Computed values

| Formula | System | Method | Result |
|---|---|---|---|
| aqueous-phase [Ga(C4H3O6)(H2O)3] | octahedral, singlet, ligand bound by 1 alcohol O and 2 carboxyl O, protonated at alcohol O; ligand, in any protonation state: L-tartrate | B3LYP-D4/C-PCM with no outer waters | bond length from Ga to the ligand's alcohol O 1.891 Å; bond length from Ga to the ligand's carboxyl O 1.988 Å; shortest bond length from Ga to water 2.034 Å; longest bond length from Ga to water 2.063 Å |
| monoanion [Ga(C6H5O7)(OH)(H2O)2]⁻ in water solution | octahedral, singlet, ligand bound by 1 alcohol O and 2 carboxyl O, protonated at carboxyl O; ligand, in any protonation state: citrate | B3LYP-D4/C-PCM with no outer waters | bond length from Ga to the ligand's alcohol O 1.932 Å; shortest bond length from Ga to the ligand's carboxyl O 2.010 Å; longest bond length from Ga to the ligand's carboxyl O 2.015 Å; bond length from Ga to hydroxide 1.876 Å; shortest bond length from Ga to water 2.089 Å; longest bond length from Ga to water 2.115 Å |
| aqueous [Ga(C6H6O7)(H2O)4]⁺ | octahedral, singlet, ligand bound by 1 alcohol O and 1 carboxyl O, protonated at carboxyl O ×2; ligand, in any protonation state: citrate | B3LYP-D4/C-PCM with no outer waters | bond length from Ga to the ligand's alcohol O 1.896 Å; bond length from Ga to the ligand's carboxyl O 1.946 Å; shortest bond length from Ga to water 2.025 Å; longest bond length from Ga to water 2.052 Å |